Calculated properties

Calculations on interstitial Mn in Mo2C (Pbcn) with r2SCAN yield a Bader charge on Mn of 0.07 e, a local magnetic moment on Mn of 1.83 μ_B, a defect relaxation volume of 12.4 Å³, a shortest Mn-C interatomic distance of 2.17 Å and a shortest Mn-Mo interatomic distance of 2.33 Å.

Calculations on aluminum interstitial in amorphous Ta36Si14N50 (optimized from starting points in the largest free-volume pockets, avg. over sites) with r2SCAN (remark: not checked against measurements; a learned potential made the glass; the glass settled further at some sites; an estimate, as the glass settled further at some sites) yield an insertion energy relative to bulk Al of -0.39 eV.

Calculations on the H_i-Mg_In complex in zincblende indium monophosphide (most favourable atomic arrangement for each defect charge) with r2SCAN yield an Ω_rel at q = 0 of 8.4 Å³, a rate of change of formation energy with (001) in-plane biaxial tensile strain at charge 0 of -33 meV/%, a strain sensitivity of the defect formation energy under [110] uniaxial tensile stress, signed minimum over orientations (q = 0) of -18 meV/% and a maximum ∂E_form/∂ε over orientations, uniaxial tension along [110] with lateral relaxation, charge state 0 of -15 meV/%.

With HSE06, we obtain for the Y_Hf-Y_Hf complex in monoclinic hafnium(IV) oxide (P2_1/c) (charge -1, spin 1/2, about C1 symmetry, nucleus: Hf with 7 O at 2.04 to 2.26 Å, 3.89 Å from the atom with the most spin) (remark: a lower, rearranged state exists; the isotropic part lacks core polarization) a ¹⁷⁷Hf HFC principal value Aii (lowest in magnitude) of -2.78 MHz, a ¹⁷⁷Hf HFC principal value Aii (second largest in magnitude) of -2.85 MHz and a largest-magnitude principal value of the ¹⁷⁷Hf hyperfine tensor of -2.98 MHz.